Q: What does r2SCAN ΔSCF on r2SCAN+rVV10 geometries give for a C atom (in C6H18HfN3; bonded to 3 H and N; one of 6 alike) of the adsorbed product of the step Hf(NMe2)4 → Hf(NMe2)3* + NMe2* on TiO2(110) (rutile, clean surface) (coverage 0.87 per nm²) (remark: its lab check passed, but had no case like this; the product may have lower forms)?
A: The C 1s core ionization energy (relative to the vacuum level of the surface with no adsorbate, calibrated using one experimental peak) is 290.88 eV.

Q: What does rev-vdW-DF2 give for the reaction Ni(tmeda)Cl2* → NiCl2* + tmeda* on Ni-terminated δ-Ni2Si(100) (axes b < a < c) (tmeda: tetramethylethylenediamine) (remark: this method puts whole depositions too far uphill)?
A: The reaction energy with each species adsorbed separately is -1.69 eV.

Task: estimate the PBE0-D3(BJ) result for gaseous WHBr3.
Answer: μ 0.55 D, E_HOMO -6.50 eV, calculated ΔE_HOMO-LUMO 3.45 eV, zero point energy 23.2 kJ/mol, S⦵(298 K) 389 J/(mol K) and harmonic wavenumber of the most intense infrared absorption 386 cm^-1

Task: estimate the ωB97M-V//r2SCAN+rVV10 result for the ligand transfer O* + SF4 → O-SF3* + F*, which hands F to a top W atom (originally bonded to 5 O) on clean monoclinic WO3(001) surface (1.08 nm² cell) (remark: not checked against measurements).
Answer: adsorption energy of the reactant in the initial state, negative when bound -0.94 eV, reaction energy from the separated reactants to the product -0.16 eV and ΔE (separated reactants → product, best site) -0.26 eV

Task: estimate the r²SCAN result for 3C-SiC (F-43m) with P on 3.7% of the Si sites (1.8×10²¹ cm⁻³) (periodic array of neutral dopants, at the undoped r2SCAN lattice, no spin-orbit coupling) (remark: the same calculation in HSE06 missed its lab check).
Answer: m*e,opt of the undoped host in the RBA at matched carrier density 0.381 m_0 and rigid-band unscreened plasma energy of the pristine host at equal electron density 2.55 eV

Task: estimate the r2SCAN+SOC result for CsCl-type RhBe (remark: not checked against measurements).
Answer: ρ₀λ product (constant mean free path approximation) 5.44 ×10⁻¹⁶ Ω m²

Task: estimate the r2SCAN+rVV10 result for hydroxylated monoclinic HfO2(001), with 7.6 bridging OH per nm², after replacing 1.9 OH per nm² by Br (1.05 nm² cell).
Answer: number of severed backbonds in the slab cell 0.0

Task: estimate the rev-vdW-DF2//r2SCAN+rVV10 result for the removal of one surface atom as Al(g) on I-adsorbed Al(110) (θ = 2.2 I/nm², initially adsorbate-free surface) (0.90 nm² cell) (remark: not checked against measurements; an upper bound).
Answer: removal energy of the most easily removed site found, with surface species providing any ligands 3.52 eV

Task: estimate the r2SCAN on HSE06 geometries result for a B_Si-C_O pair in quartz (SiO2) (P3_221) (charge 0, spin 1/2, about C1 symmetry, nucleus: O with 1 C at 1.38 Å and 1 Si at 1.63 Å, 1.38 Å from the atom with the most spin).
Answer: ¹⁷O quadrupolar coupling constant CQ -9.55 MHz and spin density integrated over the atom's Voronoi cell 0.117 electrons

Task: estimate the ωB97M-V//ωB97X-D3(BJ) result for gaseous MoO2Cl⁺ (cation of: chlorodioxomolybdenum).
Answer: 2S+1 (ground state) 1

Task: estimate the RPBE//r2SCAN+rVV10 result for the reaction F* + H* → HF(g) (recombinative desorption) at two bonded surface atoms (Ge-F and Ge-H) on Si(110) surface with its remaining dangling bonds terminated by H (1.25 nm² cell) (remark: r2SCAN+rVV10 missed its lab check on barriers).
Answer: activation energy Ea 1.98 eV and ΔE‡_rev (adsorbed products) 0.66 eV

Q: What does HISS + transition-state theory with a kT/h prefactor give for a near-interface dangling-bond defect on a C atom bonded to three Si atoms, in SiO2 on the polar (0001)/(000-1) surfaces of 4H-SiC (0.8 Å into the 4H-SiC from interface 2, the C face, (000-1), of 4H-SiC against SiO2, total charge 0, reaction: C-H → bare C + H in a nearby bond) (remark: one path at one site in one model; the same calculation in HSE06 missed its lab check)?
A: The decadic logarithm of the forward rate constant in 1/s, corrected for zero-point energy, at 125 °C is -34.7 and the decadic logarithm of the forward rate constant in 1/s, corrected for zero-point energy, at 400 °C is -15.0.

Q: What does scalar-relativistic r2SCAN give for a free pair of neutral scandium and tin atoms (lowest electronic state found, spin-unrestricted)?
A: The ⟨S²⟩ value at R = 0.25 Å is 1.37, the ⟨S²⟩ value at R = 0.3 Å is 0.75, the ⟨S²⟩ value at R = 0.35 Å is 3.75, the ⟨S²⟩ value at R = 0.4 Å is 3.76, the ⟨S²⟩ value at R = 0.45 Å is 3.76 and the ⟨S²⟩ value at R = 0.5 Å is 3.76.

Q: What does r²SCAN give for the point defect Ge_N in β-Si3N4 (on the N site with 3 Si neighbours at a mean 1.74 Å, net spin 0 μB at charge +3 and 1 μB at charge +2, in a metastable form at charge +2) (remark: it has rearranged away from the named sites; one charge is never the lowest (negative U); such barriers missed their lab check, and real ones can be far lower)?
A: The classical thermal barrier for hole capture from the 1D configuration-coordinate model, starting charge state +2 is 0.10 eV and the nonradiative hole capture barrier in the Marcus approximation, charge state +2 before capture is 0.10 eV.

Task: estimate the rev-vdW-DF2 result for PH2 on Si-terminated h-MoSi2(10-11) (remark: the surface itself rearranges).
Answer: q_ads (Bader) -0.42 e, work function change upon adsorption at one adsorbate per 1.07 nm² -0.44 eV and highest unscaled harmonic adsorbate frequency ω_max 2326 cm^-1

Q: What does r2SCAN+rVV10 give for layered hexagonal (held flat) AlN with Sc on 41.7% of the cation sites (stress-free, one quasi-random Al28Sc20N48 cell)?
A: The mean net Bader charge of Al is 2.51 e, the mean net Bader charge of Sc is 1.88 e and the mean net Bader charge of N is -2.25 e.

Task: estimate the r2SCAN on r2SCAN+rVV10 geometries result for a freestanding Hf0.5Zr0.5O2 membrane with (101) faces and 8 cation layers, derived from the polar oIII polymorph (Pca2_1) (polar axis c, Hf and Zr in alternate planes, at -1.5% biaxial strain, with 1 × (OH⁻ added on the positive face and H⁺ added on the negative face) per 36 Å² cell) (remark: not checked against measurements).
Answer: surface energy per unit area (mean of both faces, relative to the equally strained crystal and free H2O at 0 K) 1.20 J/m², energy relative to the bulk monoclinic (P21/c) phase without strain and free H2O at 0 K 414.1 meV per cation and E_rel of the parent bulk at equal strain (ref. unstrained bulk m-phase, P21/c) 79.5 meV per cation

Task: estimate the HSE06 on r2SCAN geometries result for a Ga atom (bonded to 5 O and 1 H; to 5 O without the defect; 1.76 Å from the defect) at an O vacancy holding one H (charge +1; as H on metal; the missing O was bonded to 2 In and 2 Ga; nearest metals Ga at 1.8 Å, Ga at 2.2 Å, In at 2.3 Å, In at 2.7 Å and Ga at 3.5 Å) in amorphous In-Ga oxide (In:Ga = 1:2) (remark: such values missed their lab check; a learned potential made the glass; includes a lasting rearrangement of the glass; the sign means little, as η is near 1).
Answer: ⁷¹Ga quadrupolar coupling constant C_Q -14.9 MHz

Q: What does LAK on r2SCAN geometries give for an O atom (bonded to 2 In and 2 Zn; 3.29 Å from the defect) at interstitial H (charge -1; as a hydroxyl; nearest metals Zn at 2.4 Å, Zn at 2.5 Å, Zn at 2.6 Å, Zn at 2.6 Å and Zn at 2.7 Å) in amorphous In-Zn oxide (In:Zn = 1:3) (remark: such values missed their lab check; a learned potential made the glass; it may ionize in a larger cell; metals trap two of the electrons, and in HSE06 such forms are almost never as stable as charge +1)?
A: The ¹⁷O C_Q is -2.45 MHz.

Q: What does harmonic transition-state theory on optB88-vdW//rev-vdW-DF2 give for CH2CHC(O)CHCHCHC* + O* → CH2CHC(O)CHCCHC* + OH* on Ni(111) (remark: the same calculation in rev-vdW-DF2 missed its lab check on barriers; close to its periodic image, so may depend on the cell's size)?
A: The log10 of the forward rate constant in s⁻¹ at 200 °C, per site at unit coverages is -1.7, the log10 of the forward rate constant in s⁻¹ at 300 °C, per site at unit coverages is 0.9 and the log10 of the forward rate constant in s⁻¹ at 400 °C, per site at unit coverages is 2.8.

Task: estimate the RPBE + harmonic transition-state theory on rescaled r2SCAN geometries and vibrations result for diffusion of interstitial F in C1 Ta1 (Fm-3m) (at rest F takes a site of C and pushes that atom out, under 1 bar of F2, as if the solution stayed dilute and no compound formed) (remark: not checked against measurements; one saddle of the network is mostly a move of host atoms, with an assumed prefactor).
Answer: log10 P (permeability in atoms/m/s, T = 100 °C) -40.5, log10 P (permeability in atoms/m/s, T = 400 °C) -14.6 and log10 P (permeability in atoms/m/s, T = 800 °C) -2.5

Q: What does r²SCAN give for the point defect F_O in C-type Sc2O3 (in its lowest form at each charge) (remark: not checked against measurements)?
A: The trap level Et − Ev (+1/0) is 4.42 eV, the rate of change with pressure of ET − EV for the (+1/0) level is 15 meV/GPa and the pressure coefficient of EC − ε(+1/0) is -7 meV/GPa.

Task: estimate the r²SCAN result for the point defect Co_i in zinc blende AlAs.
Answer: nearest-neighbour Co–Al distance, charge state +1 2.52 Å

Q: What does HSE06 on r2SCAN geometries give for an ordered substitutional alloy with Y occupying 1/8 of the Al sites in Al1 N1 (P6_3mc) (wurtzite structure, neutral Al7YN8 cell of symmetry P3m1, in shear on (10-10) along [-12-10], other stresses relaxed) (remark: on a coarse k-mesh that may miss the band edges)?
A: The bandgap between the highest occupied and lowest unoccupied states at the maximum of the r2SCAN stress–strain curve (zero if the guest species contributes free carriers) is 4.06 eV.